Computed values

With HSE06-D3(BJ) on r2SCAN+rVV10 geometries, we obtain for a bilayer of PtSSe (Se-Pt-S from the bottom) on ZrS2 in AbC BaC stacking (sites lettered from the bottom, anions in capitals, strained to a common lattice) (remark: not checked against measurements; sensitive to the layer spacing, which this method didn't relax) a stacking energy with respect to AbC AcB of 20.83 meV per unit cell.